| compound | case | functional | calculated electronic band gap [eV] |
|---|---|---|---|
| WSe$_2$ (tungsten diselenide) | sheet, 2L, θ = 180°, Se atop Se | DFT-PBE | 1.51 |